First-principles data

PdCoY₂O₆ (No. 14) / r²SCAN+U / mean Bader charge (Y) 2.25 e / mean Bader charge (Co) 1.43 e / mean Bader charge (Pd) 1.40 e / mean Bader charge (O) -1.22 e
BiGa2O2(AsO4) (C2/c) / r2SCAN meta-GGA / mean Bader charge (Bi) 2.04 e / mean Bader charge (Ga) 1.96 e / mean Bader charge (As) 1.81 e / mean Bader charge (O) -1.29 e
C₂H₆N₆O₂ (No. 9) / r²SCAN+rVV10 / mean Bader charge (C) 1.31 e / mean Bader charge (H) 0.45 e / mean Bader charge (O) -0.60 e / mean Bader charge (N) -0.69 e
MoCrRuPt (Pmmm) / r2SCAN meta-GGA / mean Bader charge (Mo) 0.72 e / mean Bader charge (Cr) 0.86 e / mean Bader charge (Ru) -0.39 e / mean Bader charge (Pt) -1.18 e
Sr4Bi2S (I4/mmm) / r²SCAN+rVV10 / mean Bader charge (Sr) 1.42 e / mean Bader charge (Bi) -2.05 e / mean Bader charge (S) -1.57 e
VO₂F (No. 19) / r2SCAN meta-GGA / mean Bader charge (V) 2.38 e / mean Bader charge (O) -0.89 e / mean Bader charge (F) -0.60 e
Sn₂In₂Rh₃ (No. 166) / r2SCAN meta-GGA / mean Bader charge (Rh) -0.78 e / mean Bader charge (In) 0.53 e / mean Bader charge (Sn) 0.64 e
YTaO4 (P21/c) / r2SCAN meta-GGA / mean Bader charge (Y) 2.28 e / mean Bader charge (Ta) 3.05 e / mean Bader charge (O) -1.33 e
HgAgAt₂ (No. 2) / r²SCAN+rVV10 / mean Bader charge (Ag) 0.22 e / mean Bader charge (Hg) 0.22 e / mean Bader charge (At) -0.22 e
SnIr₅Zr₂ (No. 55) / r2SCAN meta-GGA / mean Bader charge (Zr) 1.84 e / mean Bader charge (Ir) -0.86 e / mean Bader charge (Sn) 0.63 e
Ni₄Eu₂GeSi₃ (No. 99) / r2SCAN meta-GGA / mean Bader charge (Eu) 1.38 e / mean Bader charge (Ni) -0.46 e / mean Bader charge (Ge) -0.45 e / mean Bader charge (Si) -0.15 e
VMgB₃ (No. 63) / r2SCAN meta-GGA / mean Bader charge (Mg) 1.60 e / mean Bader charge (V) 1.32 e / mean Bader charge (B) -0.97 e
MnCoFr₂S₄ (No. 70) / r²SCAN+rVV10 / mean Bader charge (Fr) 0.84 e / mean Bader charge (Co) 0.88 e / mean Bader charge (Mn) 1.15 e / mean Bader charge (S) -0.93 e
RhCa₂ (No. 225) / r2SCAN meta-GGA / mean Bader charge (Ca) 1.21 e / mean Bader charge (Rh) -2.42 e
Bi₃Sb₂ (No. 8) / r²SCAN+rVV10 / mean Bader charge (Bi) 0.15 e / mean Bader charge (Sb) -0.23 e
Ti₂VO₇P (No. 1) / r²SCAN+U / mean Bader charge (Ti) 2.20 e / mean Bader charge (V) 1.62 e / mean Bader charge (P) 3.89 e / mean Bader charge (O) -1.42 e